Calculated properties

Ba4AuSe3 (Pmmm, #47) by r²SCAN+rVV10 => net magnetization 0.05 μB/atom
Al2VF9 (P-3m1) by r²SCAN+U => net magnetization 0.17 μB/atom
Sc2ZrFe9 (R-3m, #166) by r²SCAN => net magnetization 1.52 μB/atom
TaFeRhZn (F-43m, #216) by r²SCAN => net magnetization 0.00 μB/atom
YMo16O44 (P1) by r²SCAN+U => net magnetization 0.02 μB/atom
LaCo2Ga3 (Cmcm, #63) by r²SCAN => net magnetization 0.00 μB/atom
Sc12Ni5Sn (Immm, #71) by r²SCAN => net magnetization 0.04 μB/atom
Cu2InCl6 (C2/c, #15) by r²SCAN+U+rVV10 => net magnetization 0.11 μB/atom
Hg2PaBr4 (C2/m, #12) by r²SCAN+rVV10 => net magnetization 0.00 μB/atom
Na2TcI6 (R-3) by r²SCAN+rVV10 => net magnetization 0.00 μB/atom
RbNiPuS3 (Cmcm) by r²SCAN => net magnetization 0.50 μB/atom
CaCoF4 (I4/mcm, #140) by r²SCAN+U => net magnetization 0.00 μB/atom
CeIrGaH (P4/nmm, #129) by r²SCAN => net magnetization 0.22 μB/atom
Cr3IrB3 (Cmcm, #63) by r²SCAN => net magnetization 0.00 μB/atom
KBa4Np3O12 (R-3) by r²SCAN+U => net magnetization 0.30 μB/atom
MnPd7Sb2As2 (I4/mmm, #139) by r²SCAN => net magnetization 0.35 μB/atom
CoPd12Pt3 (P4/mmm, #123) by r²SCAN => net magnetization 0.50 μB/atom
Rb2MnTeO6 (P-31c, #163) by r²SCAN+U => net magnetization 0.00 μB/atom
Cu2(PO4)(OH) (P21/c) by r²SCAN+U => net magnetization 0.00 μB/atom
Sr3EuCl8 (I4/mmm, #139) by r²SCAN+rVV10 => net magnetization 0.58 μB/atom
Mn4Ni4GeSi3 (Pm, #6) by r²SCAN => net magnetization 1.03 μB/atom
Bi6Ti3RuO18 (P1) by r²SCAN => net magnetization 0.07 μB/atom
Tl2NiVF6 (Fm-3m, #225) by r²SCAN+U => net magnetization 0.50 μB/atom
Zr3AgO (Pm-3m, #221) by r²SCAN => net magnetization 0.07 μB/atom